First-principles data

BEEF-vdW gives monoclinic Ag2Au2O4PbSn (No. 5) a cell volume per atom of 19 Å³/atom.

HSE06 hybrid DFT predicts that MoPt (Pmma) (+2.4% shear strain between [010] and [001]) has a calculated bandgap energy of 0.0 eV.

r2SCAN meta-GGA gives monoclinic Ca2Cl3O2 (No. 12) a cell volume per atom of 22 Å³/atom.

AK13 gives Li2Be2PSb (P4mm) (on the lattice of Li2Be2PAs) a calculated minimum direct band gap of 1.536 eV.

r2SCAN+D3(BJ) gives orthorhombic InSbSe3 (No. 36) (+3% strain along [100], no Poisson relaxation) a strain energy per atom of 6.720 meV per atom and an applied uniaxial stress (σ > 0 for tension) of 2.593 GPa.

TASK predicts that Cu2TlBSe4 (I-4) (remark: doubtful) has a me* of 0.22 m₀.

PBEsol+SOC gives trigonal Be3Mn3Se4Te2 (No. 156) (remark: not the ground state) a net magnetic moment μ of 1.2 μB/atom.

HSE06 hybrid DFT gives W2AlInO8 (Cm) a mean Al–neighbor distance (6 nearest neighbors) of 1.929 Å and a mean In–neighbor distance (6 nearest neighbors) of 2.116 Å.

PET-OMat-S (machine-learned potential) predicts that Nb2FePtSn2 (I-42d) (+3% biaxial strain in the (100) plane) has a minimum optical phonon frequency ω_min at the Γ point (imaginary modes negative) of 77.14 1/cm.

r2SCAN meta-GGA gives rhombohedral Al3PdTi2 (No. 166) a formation energy of -0.6 eV/atom.

r2SCAN meta-GGA predicts that Ga2SnTe4 (C2/m) (on the lattice of Ga2GeTe4) (remark: doubtful: this method may have relaxed the cell to another structure than the given one) has a DOS within ~0.2 eV of EF of 0.319 states/eV per atom.

PET-MAD-S 1.6 (machine-learned potential) gives orthorhombic Pb3Se2Sn2Te3 (No. 44) (remark: without LO-TO splitting) a highest-frequency Γ mode without LO–TO splitting of 130 1/cm.